Calculated properties

formula	case	theory	remark	core-level Ta 4f7/2 binding-energy shift (relative to the substrate's own line) [eV]
bare θ-TaN(0001), ending in Ta	surface Ta atom (bonded to 3 N, and to Cl and Hf of the adsorbate; level with the adsorbate-free surface's top heavy atom; one of 2 alike) beside reacted HfCl4 (split into Cl2Hf (on Ta) and 2 × Cl (on Ta)), surface concentration Γ = 1.12 nm⁻²	PBEsol ΔSCF on r²SCAN+rVV10 geometries	its lab check passed, but had no case like this; the surface is metastable, as it has a lower form; other products may be lower	-0.90